Simulation summary

compound; space group; system; method; result
trigonal PtNiCu2Al6 intermetallic; P3m1, no. 156; +1% biaxial strain in the (0001) plane; PET-OMat-S (machine-learned potential); atomic volume 15.2 Å³/atom
orthorhombic FeCo6Pd intermetallic; Pmm2, no. 25; -; PBEsol+DMFT; calculated VBM–CBM gap 0.00 eV
monoclinic InScGe2O7; C2, no. 5; -; r²SCAN; "hole eff. mass (directional harmonic avg.) 1.606 m0; arithmetic mean of the Voigt and Reuss shear moduli 55.43 GPa; VRH Young's modulus 148.1 GPa; Hill-averaged Poisson ratio 0.336; longitudinal wave velocity of the polycrystalline aggregate 6.754 km s⁻¹"
orthorhombic sodium tin chloride Na2SnCl4; Cmmm, no. 65; -; SCAN+rVV10; hole eff. mass (directional harmonic avg.) 1.567 m0
monoclinic ordered Ga0.5Al0.5P0.75Sb0.25; Cm, no. 8; -; MACE-MPA-0+D3(BJ) (machine-learned potential); "arithmetic mean of the Voigt and Reuss shear moduli 37.50 GPa; VRH Young's modulus 97.70 GPa; Hill-averaged Poisson ratio 0.303; estimated Vickers hardness (empirical correlation) 5.663 GPa; longitudinal wave velocity of the polycrystalline aggregate 5.872 km s⁻¹; polycrystalline transverse sound velocity 3.124 km s⁻¹"
Ti4CuNi; P4/mmm; -; HISS; lowest q = 0 optical phonon frequency ν_opt (minus sign if imaginary) 101.8 cm-1
rhombohedral cobalt indium manganese sulfide Co2In3MnS8; R-3m, no. 166; -; SevenNet-l3i5 (machine-learned potential); formation energy -0.40 eV/atom
ZrTeSe2; Pm; on the lattice of ZrTeS2; HSE06+D3(BJ); electronic density of states near the Fermi level (within about 0.2 eV) 0.115 states/eV per atom
rhombohedral vanadium aluminum molybdenum carbide VAl2Mo2C5; R3m, no. 160; -; r²SCAN; "calculated density 6.062 g/cm^3; average nearest-neighbor distance ⟨d_NN⟩ 2.112 Å; a-axis lattice constant 3.000 Å; unit cell dimension c 37.62 Å; average nearest-neighbor distance at the 6-coordinate V site 2.087 Å"
Rb2TiBr5; P4/mmm; -; r²SCAN; "electronic density of states near the Fermi level (within about 0.2 eV) 0.374 states/eV per atom; spin polarisation near the Fermi level 100 %; largest local spin magnetic moment μ_spin 0.893 Bohr magnetons"
trigonal LaYCu2Ni2 intermetallic; P-3m1, no. 164; -; PET-OMat-S (machine-learned potential); "arithmetic mean of the Voigt and Reuss shear moduli 19.04 GPa; VRH Young's modulus 52.98 GPa; C11 118.7 GPa; C12 92.18 GPa; C13 57.02 GPa; C33 99.23 GPa"
rhombohedral C4Cl3CoO4Pb; R3, no. 146; -; rVV10; bulk modulus 11 GPa